DFT results

1. SiH3Cl(ads) → SiH2Cl(ads) + H(ads) on NiSi2(111) (Si termination, Ni precoverage 15.6 nm⁻²), 1.15 nm² cell: r2SCAN+rVV10//rev-vdW-DF2 (remark: not checked against measurements) reaction energy for separately adsorbed reactants and products -0.20 eV
2. surface reaction AlH(CH3)2Cl* → AlH(CH3)Cl* + CH3* on η2 CuAl(001) (Al/Cu termination, b < c < a setting): r2SCAN+rVV10//rev-vdW-DF2 (remark: this method puts whole depositions too far uphill) reaction energy for separately adsorbed reactants and products -0.42 eV
3. (110) face of GaAs with no preadsorbed species, etch step (*AsH)(*Br)2GaBr → the surface without it + GaBr3(g) (GaBr3 leaving; once the site has reacted with 3 HBr), 1.35 nm² cell: RPBE//r2SCAN+rVV10 (remark: not checked against measurements) reaction energy E_rxn with the separated products as the final state 0.18 eV
4. pristine α-Al2O3(0001), reaction BCl3 → BCl2* + Cl* (dissociative adsorption), 1.37 nm² cell: rev-vdW-DF2//r2SCAN+rVV10 (remark: not checked against measurements; the product has a lower form) energy of the product relative to the separated reactants -2.04 eV
5. reaction Zr(cyclo[CCHCHCHCH])(Cp)* → Zr(Cp)* + cyclo[CCHCHCHCH]* on Al-terminated D023-ZrAl3(110): RPBE//rev-vdW-DF2 (remark: this method puts whole depositions too far uphill; an adsorbate's ring lies on the surface, and has nearly left its metal) reaction energy for separately adsorbed reactants and products -0.11 eV
6. SiO2(101) surface (α-cristobalite) bearing 4.9 OH/nm² as single silanols, reaction O-WCl4* + N2H4 → O-WCl3(NHNH2)* + HCl (co-reactant's ligand exchange; following O-H* + WCl5 → O-WCl4* + HCl; the grafted W is bonded to one O and one OH of the surface), 1.63 nm² cell: r2SCAN+rVV10 (remark: not checked against measurements; other bonds change too) net reaction energy including product desorption, from separated reactants to separated products 0.02 eV, pre-desorption reaction energy, from separated reactants to adsorbed products -0.75 eV, energy required to desorb the gaseous product 0.77 eV
7. the reaction HfCpCl3* → Hf(cyclo[CCHCHCHCH])Cl3* + H* on Hf/N-terminated HfN(100): r2SCAN+rVV10//rev-vdW-DF2 (remark: this method puts whole depositions too far uphill) reaction energy for separately adsorbed reactants and products -0.95 eV
8. loss of one H atom from adsorbed CH2C(C)CH2 to the Al/Ru-terminated RuAl(110) surface, leaving CH2C(C)CH* and H*: rev-vdW-DF2 (remark: not checked against measurements) reaction energy for separately adsorbed reactants and products -0.04 eV
9. Ge(001)-(2×1) with no spectator adsorbates around the reaction site, reaction SiHCl2* → SiCl2* + H* (decomposition of an adsorbed fragment; the group's H moves to a surface Ge atom that is bonded to its site, and its Si atom bonds to a surface Ge atom that is bonded to its site) at neighbouring atoms of two dimers in one row (Ge-SiHCl2 and Ge-H), 2.56 nm² cell: HSE06-D3(BJ)//r2SCAN+rVV10 (remark: not checked against measurements; the reference surface relaxed to a lower form) reaction energy ΔE 0.13 eV, ΔE to the best-site product found -0.18 eV
10. step cyclo[C(CH3)(SiH)CHCHCHCH]* → (C5H4CH3)* + SiH* on Si-terminated HfSi(210) (axes b < c < a): optB88-vdW//rev-vdW-DF2 (remark: not checked against measurements) reaction energy for separately adsorbed reactants and products -0.61 eV
11. fluorine-terminated m-ZrO2(-111) with a F surface density of 18.0 nm⁻², ligand transfer F* + AlCl(CH3)2 → Cl* + AlF(CH3)2, which hands Cl to a top Zr atom (originally bonded to 5 F and 3 O; already with 2 Cl in place of as many F), 1.33 nm² cell: HSE06-D3(BJ)//r2SCAN+rVV10 (remark: not checked against measurements; the ligand ends on another atom; the starting surface has a lower form; the surface is metastable, as it has a lower form) reaction energy ΔE = E(separated products) − E(separated reactants) 0.02 eV, E_des(product) 1.08 eV
12. HCOOH* → COOH* + H* step on the (0001) facet of Ru precovered with 1.3 hfac per nm², 1.59 nm² cell, hfac: hexafluoroacetylacetonate: rev-vdW-DF2 (remark: not checked against measurements; an adsorbed state may be short-lived) reaction energy for separately adsorbed reactants and products -0.51 eV
13. CCH2CHCCCHCHC* dissociation into CH2CHCCCHCHC* and C* on Ir(100): RPBE//rev-vdW-DF2 (remark: not checked against measurements) reaction energy for separately adsorbed reactants and products -0.29 eV
14. the reaction Ni(iPr-dad)* → Ni* + iPr-dad* on Al-terminated Ni2Al3(10-11), iPr-dad: 1,4-diisopropyl-1,4-diazabutadiene: RPBE//rev-vdW-DF2 (remark: this method puts whole depositions too far uphill; the surface itself rearranges) reaction energy for separately adsorbed reactants and products -0.13 eV
15. (110)-oriented GaSb with a clean surface, etch step (*Sb)2(*SbCl)GaCl → the surface without it + GaCl(g) (GaCl leaving; once the site has reacted with 1 Cl2), 1.58 nm² cell: r2SCAN+rVV10 (remark: not checked against measurements) reaction energy with the separated products as the final state 2.04 eV, E_des(product) 1.10 eV
16. elementary step *CH3CCH3 → *CH3CCH2 + *H on the Ni/Si-terminated (010) facet of NiSi in the cell setting with b < a < c: r2SCAN+rVV10//rev-vdW-DF2 (remark: not checked against measurements) reaction energy for separately adsorbed reactants and products -0.11 eV